DFT results

Crystal	Space group	Theory	Result
trigonal Nb2ZrSeTe5	P3m1	r2SCAN+D3(BJ)	volume per atom 27.0 Å^3/atom
RbNaBi2Ti4O12	Amm2	HSE06	calculated bandgap 4.10 eV